First-principles data

When trigonal SrCmAtO6 (P-31c) is calculated with r2SCAN, the sizes of spin moments (with spin-orbit coupling, Cm) is 6.10 μB.
We ran r2SCAN on rhombohedral PdHfF6 (R-3) and found that its sizes of spin moments (with spin-orbit coupling, Pd) is 1.46 μB.